Simulation summary

r²SCAN + spin-orbit coupling run on Ni2In-type SrF₂ in P6₃/mmc, no. 194, electrons finished: Seebeck coefficient S at T = 900 K and doping concentration 1e+18 cm⁻³ = -558 uV/K, Seebeck coefficient S at T = 900 K and doping concentration 1e+19 cm⁻³ = -361 uV/K, Seebeck coefficient S at T = 900 K and doping concentration 1e+20 cm⁻³ = -176 uV/K
r2SCAN run on Tl₂TiO₃ in Pnma, no. 62, calculated at 300 K finished: lattice thermal conductivity κ_L = 1.0 W/(m K), κ_lat without phonon-isotope scattering = 1.0 W/(m K), lattice thermal conductivity κ_L for 100 nm grains = 0.90 W/(m K), lattice thermal diffusivity (D_lat) = 0.57 mm²/s, constant-volume volumetric heat capacity ρc_v = 1.79 MJ/(m³ K), C_v-weighted anharmonic phonon linewidth as % of frequency = 6.1
HSE06 + spin-orbit coupling run on BaSr2(PO4)2 in R-3m, electrons finished: maximum power factor per unit relaxation time (PF/τ) for Seebeck magnitudes ≥ 100 μV/K at room temperature = 11 ×10¹⁰ W/(m K² s)
r²SCAN + spin-orbit coupling run on SnF₃ in Fm-3m, no. 225, holes finished: Seebeck coefficient S at T = 600 K and doping concentration 1e+18 cm⁻³ = 753 uV/K, Seebeck coefficient S at T = 600 K and doping concentration 1e+19 cm⁻³ = 554 uV/K, Seebeck coefficient S at T = 600 K and doping concentration 1e+20 cm⁻³ = 355 uV/K, Seebeck coefficient S at T = 600 K and doping concentration 1e+21 cm⁻³ = 153 uV/K